Calculated properties

An O atom (bonded to 2 In and 1 Ga; 3.86 Å from the defect) at an O vacancy (charge +2; the missing O was bonded to 1 In and 3 Zn; nearest metals In at 2.2 Å, Zn at 2.3 Å, Zn at 2.4 Å, Zn at 2.5 Å and Ga at 3.6 Å) in low-density a-InGaZnO₄ (ρ = 5.24 g/cm³) was studied in r2SCAN meta-GGA (remark: such values missed their lab check; a learned potential made the glass; includes a lasting rearrangement of the glass), where its NQCC C_Q for ¹⁷O equals 5.47 MHz and its asymmetry parameter of the nuclear quadrupole interaction equals 0.48.